First-principles data

Crystal; Space group; Functional; Result
Nd2W2O7(TeO3)2; No. 2; r²SCAN; "number of 5p electrons per tellurium atom in filled states 1.9; centre of gravity of the occupied Te 5p states with respect to the top of the valence band -3.93 eV; number of 2p electrons per oxygen atom in filled states 4.9; centre of gravity of the occupied O 2p states with respect to the top of the valence band -2.43 eV"
Ba8Zn2Ga; C2/m; r²SCAN; "number of 5p electrons per barium atom in filled states 6.0; EF-referenced center of mass of the occupied Ba 5p partial DOS -14.45 eV; number of 3d electrons per zinc atom in filled states 10; EF-referenced center of mass of the occupied Zn 3d partial DOS -7.01 eV; number of 4s electrons per gallium atom in filled states 1.7; EF-referenced center of mass of the occupied Ga 4s partial DOS -5.45 eV"
Ti4AlC2Sb; No. 187; r²SCAN; "number of 3d electrons per titanium atom in filled states 2.9; EF-referenced center of mass of the occupied Ti 3d partial DOS -2.52 eV; number of 3p electrons per aluminum atom in filled states 2.3; EF-referenced center of mass of the occupied Al 3p partial DOS -2.45 eV; number of 2p electrons per carbon atom in filled states 3.4; EF-referenced center of mass of the occupied C 2p partial DOS -3.63 eV"
Rb2MnSnS4; No. 82; r²SCAN+rVV10; "number of 4p electrons per rubidium atom in filled states 6.0; centre of gravity of the occupied Rb 4p states with respect to the top of the valence band -10.66 eV; number of 3d electrons per manganese atom in filled states 5.3; centre of gravity of the occupied Mn 3d states with respect to the top of the valence band -2.58 eV; number of 5s electrons per tin atom in filled states 1.2; centre of gravity of the occupied Sn 5s states with respect to the top of the valence band -8.65 eV"
NaTcF5; No. 15; r²SCAN; "number of 4d electrons per technetium atom in filled states 4.5; centre of gravity of the occupied Tc 4d states with respect to the top of the valence band -3.59 eV; number of 2p electrons per fluorine atom in filled states 5.6; centre of gravity of the occupied F 2p states with respect to the top of the valence band -4.35 eV"
C4H6CdN8S2; No. 14; r²SCAN+rVV10; "number of 1s electrons per hydrogen atom in filled states 0.6; centre of gravity of the occupied H 1s states with respect to the top of the valence band -5.99 eV; number of 3p electrons per sulfur atom in filled states 4.5; centre of gravity of the occupied S 3p states with respect to the top of the valence band -2.28 eV"
Sr2SnGeSe4; No. 10; r²SCAN+rVV10; "number of 4p electrons per selenium atom in filled states 4.9; centre of gravity of the occupied Se 4p states with respect to the top of the valence band -2.33 eV"
luzonite (Cu3AsS4); -; r²SCAN; "number of 3d electrons per copper atom in filled states 9.7; EF-referenced center of mass of the occupied Cu 3d partial DOS -2.42 eV; number of 4s electrons per arsenic atom in filled states 1.6; EF-referenced center of mass of the occupied As 4s partial DOS -13.36 eV; number of 4p electrons per arsenic atom in filled states 2.7; number of 3p electrons per sulfur atom in filled states 4.7"
CuScSnS3; P21/m; r²SCAN; "number of 3p electrons per sulfur atom in filled states 4.8; centre of gravity of the occupied S 3p states with respect to the top of the valence band -3.49 eV"
Pt12InSn3; P4/mmm; r²SCAN; "number of 5s electrons per tin atom in filled states 1.4; EF-referenced center of mass of the occupied Sn 5s partial DOS -8.12 eV; number of 5p electrons per tin atom in filled states 2.4; EF-referenced center of mass of the occupied Sn 5p partial DOS -5.37 eV"
LaPt2CuAl; No. 119; r²SCAN; "number of 3d electrons per copper atom in filled states 9.7; EF-referenced center of mass of the occupied Cu 3d partial DOS -2.71 eV; number of 3p electrons per aluminum atom in filled states 2.1; EF-referenced center of mass of the occupied Al 3p partial DOS -3.75 eV"
InIrSe3; C2/m; r²SCAN+rVV10; "number of 5s electrons per indium atom in filled states 1.1; centre of gravity of the occupied In 5s states with respect to the top of the valence band -5.63 eV; number of 5p electrons per indium atom in filled states 1.5; number of 5d electrons per iridium atom in filled states 7.7; centre of gravity of the occupied Ir 5d states with respect to the top of the valence band -2.73 eV; number of 4p electrons per selenium atom in filled states 4.4"
Mn3NiPt12; No. 123; r²SCAN; "number of 3d electrons per manganese atom in filled states 5.5; EF-referenced center of mass of the occupied Mn 3d partial DOS -2.86 eV; number of 3d electrons per nickel atom in filled states 8.7; EF-referenced center of mass of the occupied Ni 3d partial DOS -1.92 eV; number of 5d electrons per platinum atom in filled states 9.0; EF-referenced center of mass of the occupied Pt 5d partial DOS -3.50 eV"
La3Co2In4; P-6; r²SCAN; "number of 5s electrons per indium atom in filled states 1.1; EF-referenced center of mass of the occupied In 5s partial DOS -5.60 eV; number of 5p electrons per indium atom in filled states 2.1; EF-referenced center of mass of the occupied In 5p partial DOS -2.17 eV"
Sr15Pd5O24; C2; r²SCAN; "number of 4d electrons per palladium atom in filled states 8.0; centre of gravity of the occupied Pd 4d states with respect to the top of the valence band -3.57 eV; number of 2p electrons per oxygen atom in filled states 5.2; centre of gravity of the occupied O 2p states with respect to the top of the valence band -2.24 eV"
Zn3Cr4PaO12; No. 204; r²SCAN+U; "number of 3d electrons per zinc atom in filled states 9.9; EF-referenced center of mass of the occupied Zn 3d partial DOS -5.66 eV; number of 3d electrons per chromium atom in filled states 4.1; EF-referenced center of mass of the occupied Cr 3d partial DOS -2.70 eV; number of 6d electrons per protactinium atom in filled states 1.5; EF-referenced center of mass of the occupied Pa 6d partial DOS -4.58 eV"